Calculated properties

## ilmenite NiTiO3 (space group R-3), +2% uniaxial strain along [0001]
r2SCANh results
largest on-site spin moment: 1.710 μ_B
lab value: unstrained NiTiO3 (R-3): ordered moment 2.3 μB (for Ni, neutron diffraction)

## CaRuCoO6 (space group #162)
HSE06 results
remark: doubtful: the cells may be in different spin or electronic states, so their differences needn't come from the stated change
largest on-site spin moment: 1.294 μ_B